Simulation summary

| crystal | symmetry | case | functional | remark | result |
|---|---|---|---|---|---|
| Cs₂Rb₂HgSb₂ (cesium rubidium mercury antimonide) | #166 | on the lattice of Cs2K2HgSb2 | DD-RSH-CAM | - | calculated direct gap Eg,dir 1.965 eV |
| BrLuO | #59 | on the lattice of ScOBr | rev-vdW-DF2 | - | calculated direct gap Eg,dir 4.169 eV |
| Sc₂C (scandium carbide) | #164 | -2.25% biaxial strain in the (0001) plane | HSEsol | - | calculated electronic band gap 0.00 eV |
| Fe₅GaSn₂ intermetallic | #139 | - | DFT (LDA) | doubtful: it relaxed to a cell whose proportions differ from the given one's by over 8% | volume per atom 12.4 A^3/atom |